First-principles data

compound & symmetry & functional & net moment [μB per atom] \\
\hline
ThHf(CN2)N2 & Cmcm & r²SCAN & 0.00 \\
trigonal ordered Zr0.5Ti0.5Nb2 & P-3m1 & r²SCAN & 0.00 \\